Calculated properties

1. AuAg3Y2 in P4mm, tetragonal: r2SCAN DOS at EF with SOC 0.36 per eV per atom
2. LaMgSn in I4/mmm: r2SCAN DOS at EF with SOC 0.52 per eV per atom
3. Fe4ZrHf2Si4 in Immm, orthorhombic: r2SCAN DOS at EF with SOC 0.44 per eV per atom, cohesive energy with SOC 5.57 eV per atom
4. InIr5Ca2Si2 in P4/mbm, tetragonal: r2SCAN DOS at EF with SOC 0.32 per eV per atom
5. IrFeMn2 in I4/mmm, tetragonal: r2SCAN DOS at EF with SOC 0.61 per eV per atom, cohesive energy with SOC 4.59 eV per atom
6. ZnPt5Sc2 in Pbam, orthorhombic: r2SCAN DOS at EF with SOC 0.08 per eV per atom, cohesive energy with SOC 5.50 eV per atom
7. GaIrNi14 in Amm2, orthorhombic: r2SCAN DOS at EF with SOC 1.13 per eV per atom
8. BiAgLaO in P4/nmm, tetragonal: r2SCAN DOS at EF with SOC 0.27 per eV per atom